YPt3Ge (P4mm)
functional: GAM
E$_{f}$: -0.68 eV per atom

ScRu$_{3}$B$_{2}$ (P6/mmm, no. 191)
functional: r2SCAN meta-GGA
E$_{f}$: -0.49 eV per atom

SrNiCuGa (R3m, no. 160)
functional: r2SCAN-L
E$_{f}$: -0.32 eV per atom

Sc2GaAlN4 (C2/m)
functional: AM05
remark: doubtful: it includes the strain energy of another functional's geometry
E$_{f}$: -1.47 eV per atom

WMo$_{2}$STe$_{4}$Se (Cm, no. 8)
functional: BEEF-vdW
E$_{f}$: -0.34 eV per atom

CaCO$_{3}$ (C2/m, no. 12)
functional: r2SCAN+D3(BJ)
E$_{f}$: -2.43 eV per atom
expt.: CaCO3 (calcite, R-3c): formation enthalpy = -1206.9 kJ/mol

BaZn$_{2}$AgSi (I4mm, no. 107)
functional: r2SCAN meta-GGA
E$_{f}$: -0.27 eV per atom

LaScNi$_{4}$In$_{2}$ (P-6m2, no. 187)
functional: GAM
E$_{f}$: -0.25 eV per atom

K$_{4}$ZnSb$_{2}$ (R-3m, no. 166)
functional: DFT-LDA
E$_{f}$: -0.43 eV per atom

Sc$_{2}$C (Pnnm, no. 58)
functional: MS-B86bl
E$_{f}$: -0.42 eV per atom

CoIn$_{2}$Cu (P4/mmm, no. 123)
functional: DFT (PBEsol)
remark: not the ground state
E$_{f}$: 0.10 eV per atom

Hg$_{2}$SiS$_{4}$ (I-42m, no. 121)
functional: DFT-LDA
E$_{f}$: -0.47 eV per atom

In$_{2}$AlBP$_{4}$ (Amm2, no. 38)
functional: HSE06 hybrid DFT
E$_{f}$: -0.21 eV per atom

InAl3N3Sb (P3m1)
functional: HSE06 hybrid DFT
E$_{f}$: -0.48 eV per atom

Ca2NiPtGa (Imm2)
functional: r2SCAN meta-GGA
E$_{f}$: -0.70 eV per atom

Sr3In4 (Immm)
functional: PET-OMAD-S (machine-learned potential)
E$_{f}$: -0.46 eV per atom